Calculated properties

| Crystal | Symmetry | Case | Theory | Remark | Result |
|---|---|---|---|---|---|
| bare TiN(100) against amorphous SiO2 terminated by 4.1 OH per nm² | - | initial uptake of (2,4-dimethylpentadienyl)(ethylcyclopentadienyl)ruthenium after the inhibitor pyridine (100 Pa; a full layer wherever it stays), under 10 Pa of precursor | transition-state theory on optB88-vdW//r2SCAN+rVV10 (no better than guessing on published processes) | r2SCAN+rVV10 missed its lab check on sticking probabilities; first steps on ideal surfaces, not a film's selectivity; one patch of a glass that a learned potential made; the limits are for a further step that takes 1 s or no time; the slab has a lower form; this approach missed its lab check on selectivity; uptake on SiO2 is rough; uptake on TiN(100) may be too low | lower end of the estimated range of log10 of the TiN(100) versus SiO2 uptake-rate ratio at 150 °C -84.2; upper limit of log10 of the uptake rate on TiN(100) over that on SiO2 at 150 °C -79.9 |
| RhCl(CO)2 on B/Rh(111) at an B precoverage of 23.8 atoms/nm² | - | slab cell with a surface area of 1.01 nm² | rev-vdW-DF2 | the surface itself rearranges; an adsorbed state may be short-lived; it may split as it lands; the layer has a lower arrangement that the search missed | net adsorbate charge (Bader partitioning of the electron density) -0.84 e; work-function difference between the surface with and without the adsorbate 0.29 eV; highest harmonic vibrational frequency of the adsorbate 1897 cm^-1 |
| La-substituted AlN in the layered hexagonal phase, kept flat, with La at 8.33% cation-site occupancy | - | in-plane lattice fixed to that of wurtzite (0001) at +3% biaxial strain, one Al44La4N48 special quasirandom structure | r2SCAN+rVV10 | - | unit-cell volume per cation site 20.85 Å³; c-to-a ratio 1.371; mean in-plane stress (tensile positive) -10.8 GPa |
| amorphous SiO2 with 4.1 OH per nm² | - | reaction MeSH → SMe* + H* (by S-H scission, opening one of the surface's Si-O bonds; MeSH = methanethiol), 1.45 nm² cell | rev-vdW-DF2//r2SCAN+rVV10 | r2SCAN+rVV10 missed its lab check on barriers; a lower path may exist; one patch of a glass that a learned potential made; the slab has a lower form | activation energy from the adsorbed state 1.68 eV; transition-state energy relative to the separated reactants 1.01 eV |
| rhenium (Re) | P6_3/mmc, hexagonal | vacancy-assisted Ag migration, on the Re sublattice, in a pair with one Re vacancy | RPBE on r2SCAN geometries | not checked against measurements | E_m in the (001) plane 1.71 eV; upper-bound activation energy for migration in three dimensions 1.95 eV; energy of the highest solute–vacancy exchange transition state above the lowest-energy solute–vacancy pair 1.33 eV; vacancy–solute binding energy, positive for attraction 0.25 eV |
| reaction Ir(Me-amd)(CO)2* + H* → Ir(CO)2* + HMe-amd* on Si-terminated IrSi(011) (axes b < a < c) | - | HMe-amd: N,N'-dimethylacetamidine, Me-amd: N,N'-dimethylacetamidinate | RPBE//rev-vdW-DF2 | this method puts whole depositions too far uphill | reaction energy with each species adsorbed separately -1.16 eV |
| Si(100)-(2×1), with one H on each dimer atom | - | etch step (*Si)2SiCl2 + Cl(g) → (*Si)SiCl3 + *Si• (Cl• breaking the Si-Si back bond; once the site has reacted with 1 HCl), 1.18 nm² cell | r2SCAN+rVV10 | the path was followed in a higher electronic state | length of the newly formed Si-Cl bond in the product 2.06 angstrom |
| beta-Si3N4 (0001) with 6.0 OH and 6.0 NH groups per nm² | - | MoO2Cl2 adsorbed on a full inhibitor layer of (dimethylamino)trimethylsilane (bound by SiMe3(NMe2) + H* → SiC3H9* + C2H7N; 2.0 per nm²), in-plane cell area 1.50 nm² | transition-state theory on HSE06-D3(BJ)//r2SCAN+rVV10 | not checked against measurements; the slab has a lower form; with estimated vibrations | 250 °C rate constant for desorption as the intact molecule, as log10(k/s⁻¹) 13.0 |
| a-InGaZnO4 (low density, 5.53 g/cc) | - | Ga atom (bonded to 4 O; 3.09 Å from the defect) at interstitial H (charge -1; as H on metal; nearest metals Zn at 1.7 Å, In at 1.9 Å, Ga at 3.1 Å, Ga at 3.4 Å and Zn at 3.4 Å) | HSE06 on r2SCAN geometries | such values missed their lab check; a learned potential made the glass; usually not the lowest form at this charge | ⁷¹Ga quadrupole coupling constant (C_Q) -15.2 MHz |
| monoclinic zirconium oxide | P2_1/c, monoclinic | O-site vacancy, charge -1, spin 1/2, on the O site with 4 Zr at a mean 2.21 Å, about C1 symmetry, nucleus: Zr with 6 O at 2.11 to 2.22 Å, 3.31 Å from the atom with the most spin | r2SCAN on HSE06 geometries | hardly checked against measurements for such a metal; the orbital term is left out, and may be large; the isotropic part lacks core polarization; in a test radical the isotropic part was over 25% off the all-electron value | axial hyperfine parameter b of ⁹¹Zr (defined by A∥ = a + 2b) -7.65 MHz |
| wurtzite AlN with Zn on 16.7% of the cation sites and Si on 16.7% of the cation sites | - | stress-free, one quasi-random Al32Zn8Si8N48 cell | r2SCAN+rVV10 | - | c-axis longitudinal acoustic velocity with piezoelectric stiffening 10.33 km/s |
| gas-phase ion-pair formation e⁻ + ZrCl3(NHMe) → ZrCl3⁻ + NHMe⁺ (rearranged) + e⁻ | - | - | ωB97M-V//ωB97X-D3(BJ) | not checked against measurements; a ground state's spin is unsure | minimum energy thermochemically required for the reaction at 0 K 8.53 eV |